(Y, Ta) co-doped monoclinic ZrO2 (P21/c) with 3.12% Y and 3.12% Ta on the cation sites, zero pressure, one Zr30YTaO64 SQS | DFT (r2SCAN) (remark: not checked against measurements) | energy relative to the polar o-phase (Pca2_1): -47.3 meV per formula unit
otherwise H-covered Si(001)-2×1, reaction SiH3* + H* → SiH2* + H2(g) (elimination from an adsorbed fragment; the group's H leaves with the other site's H, and its Si atom bonds to that site) at neighbouring atoms of two dimers in one row (Si-SiH3 and Si-H), 2.36 nm² cell | ωB97M-V//r2SCAN+rVV10 (remark: not checked against measurements) | activation energy Ea: 3.51 eV | Eb,rev referenced to the adsorbed products: 2.17 eV
aqueous-phase scission of the silicon–oxygen bond in Si(OSiH3)2F-OSiH3 (a molecular model for SiO2) by the H2PO4⁻ ion, with 3 extra explicit water molecules and 1 M etchant, via an associative route | ωB97M-V/C-PCM//B3LYP-D4 (remark: this method missed its lab check; in ωB97M-V/SMD it lies below a neighboring minimum, so is no barrier from that side) | ΔG of TS1 for Si-O bond formation at 25 °C with respect to the separate reactants: 32.2 kJ/mol
clean RuAl(110), C atom (in CO; bonded to O, and to Ru of the surface; one of 2 alike) of reacted dicobalt hexacarbonyl tert-butylacetylene (split into C10H9Co2O4 (on Al and Ru), 2 × CO (on Ru) and H (on Ru)), adsorbed at a surface density of 1.00 × 10¹⁴ per cm² | PBEsol ΔSCF on r2SCAN+rVV10 geometries (remark: its lab check passed, but had no case like this; other products may be lower) | carbon 1s electron binding energy below the Fermi level after calibration against a single experimental peak: 285.78 eV